DFT results

compound, system, theory, remark, Co 2p3/2 relative binding energy (substrate line set to zero) [eV]
bare Co(0001) slab, "surface Co atom (bonded to 9 Co, and to C of the adsorbate; 0.1 Å above the adsorbate-free surface's top heavy atom) beside intact adsorbed Pt(MeCp)Me3, surface coverage 1.19 nm⁻²", RPBE ΔSCF on r²SCAN+rVV10 geometries, "its lab check passed, but had no case like this; at best metastable, as a reacted form is lower; about the mean of a spin-split line", -0.13